DFT results

formula & system & method & remark & average Bader charge of Cl atoms in the interlayer [e] & d_min(Cl-Si) [Å] & d_min(Cl-Co) [Å] \\
\hline
fluorite-type CoSi2(111)/Cl (8.2 nm⁻²)/CoSi2(111) junction with both leads Si-terminated & aligned leads with parallel close-packed rows, layers given bottom to top & r2SCAN & an idealized interface; a lead's crystal is distorted beside the interface; a lower structure may exist & -0.77 & 2.06 & 3.73 \\